A surface O atom (bonded to Zn and Ga, and to Ti of the adsorbate; 0.5 Å below the adsorbate-free surface's top heavy atom) beside the adsorbed product of the step O-Ti(NMe2)3* + H2O → O-Ti(NMe2)2(OH)* + HNMe2 (earlier: Ti(NMe2)4 binds at O-H and loses NMe2 as HNMe2) on OH-terminated amorphous InGaZnO₄ (6.9 OH nm⁻²) (surface coverage 0.86 nm⁻²) was studied in r2SCAN+rVV10 (remark: one small patch, and a learned potential made the glass; the surface is metastable, as it has a lower form; the product may have lower forms), where its O–Zn bond length equals 1.90 Å, its O–Ga bond length equals 1.98 Å and its O–Ti bond length to the adsorbate equals 1.93 Å.

A surface O atom (bonded to Zn, and to Ta of the adsorbate; accepting an H bond from O; 0.6 Å above the adsorbate-free surface's top heavy atom) beside reacted TaCl5 (split into Cl4Ta (on O and Zn) and Cl (on Zn)) on hydroxylated wurtzite ZnO(0001), with 5.6 bridging OH per nm² (coverage 0.92 per nm²) was studied in r2SCAN+rVV10 (remark: the slab has an unscreened polarization field; other products may be lower), where its O–Zn bond length equals 1.96 Å, its O–Ta bond length to the adsorbate equals 1.81 Å and its H···A hydrogen-bond length (accepted from O) equals 1.80 Å.